Task: estimate the PBEsol result for Cu5Pt7 in P3m1, #156.
Answer: ΔE_f -0.04 eV/atom

Q: What does RS-DDH give for ordered Sr0.5Ca0.5O2 in C2, #5?
A: The calculated bandgap energy is 6.20 eV.